Computed values

Si (silicon), Ru interstitial, net spin moment: 1 μB for charge +1, 2 μB for charge 0
functional: DD-r2SCAN
remark: such barriers missed their lab check, and real ones can be far lower
hole capture barrier from Marcus theory (initial charge state 0): 0.02 eV

MoS₂, 6 layers, stacking AbA BcB AbA BcB CaC AbA, stacking order: bottom → top, anions: uppercase
functional: r2SCAN+rVV10
remark: not checked against measurements
layer-projected weight of the valence band maximum (VBM) on layer 6 from the bottom: 14 %
conduction band edge at K with respect to the vacuum level above the slab: -4.555 eV
projected weight of the lowest-energy conduction band state on layer 1 from the bottom: 0.00 %
projected weight of the lowest-energy conduction band state on layer 2 from the bottom: 0.00 %
projected weight of the lowest-energy conduction band state on layer 3 from the bottom: 100 %
projected weight of the lowest-energy conduction band state on layer 4 from the bottom: 0.00 %